DFT results

Pnma Mg2SiO4(101) on P63mc ZnO(10-10); r2SCAN+rVV10; work of separation 1.72 J/m²; shortest distance across 1.89 Å; interface dipole -1.61 eV
P-4m2 InGaAs2 (001) [zincblende (100)] with a Pm-3m TbHg (100) overlayer; r2SCAN+rVV10 (remark: this method failed a lab check: work of separation); work of separation 2.65 J/m²
Cc Cu2GeS3 (010)/F-43m ZnS (110) stack; r2SCAN+rVV10 with HSE06 band edges; valence offset (film less substrate) 1.49 eV; conduction offset (film less substrate) -0.684 eV
Pmc21 ScAlN2(100) [wurtzite (11-20)] on Pmn21 Cu3AsS4(110); r2SCAN+rVV10 with HSE06 band edges; valence offset (film less substrate) -1.59 eV; conduction offset (film less substrate) 1.65 eV
Imm2 SrSi6N8 (100) with a Fm-3m NbN (100) overlayer; r2SCAN+rVV10; shortest distance across 1.79 Å; interface dipole -2.25 eV
silicon monotelluride in R3m; r2SCAN+rVV10; density 5.22 g/cm³; energy above competing phases 316 meV/atom; cohesive energy 3.43 eV/atom
InGaP (In content 50%)/InGaP (In content 87.5%) heterojunction grown on GaAs(001); HSE06+SOC; electron barrier from the first layer into the second -0.305 eV; hole barrier from the first layer into the second -0.142 eV; theoretical first layer's gap 1.94 eV; theoretical second layer's gap 1.49 eV
Fm-3m ScS (100)/Pmn21 AgCu2PS4 (010); r2SCAN+rVV10 with HSE06 band edges (remark: this method failed a lab check: a barrier's change between two metals on one substrate); electron barrier 0.961 eV; hole barrier 1.53 eV
I-42d AgAlS2 (101)/I4/mmm Rb2HgO2 (001) stack; r2SCAN+rVV10 with HSE06 band edges; valence offset (film less substrate) -1.15 eV; conduction offset (film less substrate) -1.35 eV
Pm-3m BaSnO3 (110) with a Pm-3m SrZrO3 (110) overlayer, coincidence cell 3; r2SCAN+rVV10; work of separation 1.84 J/m²; shortest distance across 2.03 Å; interface dipole -0.254 eV
2D heterostructure ZrSeS/MoTe2; r2SCAN+rVV10 with HSE06 band edges (remark: this method failed a lab check: barrier for holes); hole barrier from the lower sheet into the upper 1.02 eV
Sr0.5Pb0.5HfO3/BaSn0.5Ge0.5O3 heterojunction grown on PbHf0.25Sn0.75O3(001); a dielectric-dependent hybrid+SOC (remark: this method failed a lab check: barrier for electrons); electron barrier from the first layer into the second -3.38 eV